Calculated properties

Calculations on an Au-for-Co substitution (Au(Co)) in chi-WCo3 (1 of 18 replaced) with HISS yield a density of states N(E) averaged over approximately EF ± 0.4 eV of 0.432 states/eV per atom, a spin polarization P close to the Fermi level of 28.04 %, a total spin magnetic moment of the cell of 24.56 Bohr magnetons and a largest single-site spin moment (m_max) of 1.855 Bohr magnetons.
Calculations on Mn4Fe2Pd2CoNi3 (space group I4mm) with PBEsol yield a density of states N(E) averaged over approximately EF ± 0.4 eV of 0.798 states/eV per atom, a spin polarization P close to the Fermi level of -30.54 %, a largest single-site spin moment (m_max) of 3.610 Bohr magnetons and an enthalpy of mixing ΔH_mix from the P4mm end members Mn2FePdNi2 and Mn2FePdCo2 of -6.062 meV atom⁻¹.
Calculations on Pt substituting for Fe (next to 1 Al and 13 Fe) in Fe8Al (space group I4/mmm) (1 in 24) with HSEsol yield a density of states N(E) averaged over approximately EF ± 0.4 eV of 0.384 states/eV per atom, a spin polarization P close to the Fermi level of -45.21 %, a total spin magnetic moment of the cell of 65.49 Bohr magnetons and a largest single-site spin moment (m_max) of 3.063 Bohr magnetons.
Calculations on Mn5Si3-type Zr5Si3 (space group P63/mcm) with HSE12 yield a density of states N(E) averaged over approximately EF ± 0.4 eV of 0.331 states/eV per atom.
Calculations on Hf4InGeN2 (space group P-6m2) with vdW-DF3-opt2 yield a density of states N(E) averaged over approximately EF ± 0.4 eV of 0.387 states/eV per atom.
Calculations on a Ta-for-Sn substitution (Ta(Sn)) (site 4 of 4) in ordered SnS1.5Se0.25Te0.25 (space group P3m1) (1 of 16 replaced) with rVV10 yield a density of states N(E) averaged over approximately EF ± 0.4 eV of 0.243 states/eV per atom.
Calculations on a neutral Mo-on-Ta antisite (site 2 of 3) in Ta3MoS7Se (space group R3m) (36-atom cell) with TASK yield a density of states N(E) averaged over approximately EF ± 0.4 eV of 0.445 states/eV per atom.
Calculations on Nb substituting for Al in hcp Al (space group P63/mmc) (5.56% Nb) with LAK (remark: doubtful: the k-mesh, or the interpolation on it, may be too coarse) yield a density of states N(E) averaged over approximately EF ± 0.4 eV of 0.389 states/eV per atom.
Calculations on a neutral Si-site vacancy (V(Si)) (site 3 of 4) in Ge5Si4C (space group Cm) (30-atom simulation cell) with HISS yield a density of states N(E) averaged over approximately EF ± 0.4 eV of 0.225 states/eV per atom.
Calculations on a Fe-for-Pt substitution (Fe(Pt)) (site 3 of 5) in Rh3Pt12Cu (space group P4/mmm) (8.33% Fe doping) with HSE06 (remark: doubtful: the cells may be in different spin or electronic states, so their differences needn't come from the stated change) yield a density of states N(E) averaged over approximately EF ± 0.4 eV of 0.633 states/eV per atom, a spin polarization P close to the Fermi level of -3.41 % and a total spin magnetic moment of the cell of 5.202 Bohr magnetons.
Calculations on a Mn-for-Mg substitution (Mn(Mg)) in Mg2Sc6O (space group Fm-3m) (1 of 8 replaced) with r2SCAN yield a density of states N(E) averaged over approximately EF ± 0.4 eV of 0.943 states/eV per atom, a spin polarization P close to the Fermi level of 0.16 %, a total spin magnetic moment of the cell of 2.908 Bohr magnetons and a largest single-site spin moment (m_max) of 4.187 Bohr magnetons.
With MS1, we obtain for Fe2Co2Al7 (space group C2/m) a density of states N(E) averaged over approximately EF ± 0.4 eV of 0.306 states/eV per atom, a spin polarization P close to the Fermi level of 22.20 % and a largest single-site spin moment (m_max) of 1.118 Bohr magnetons.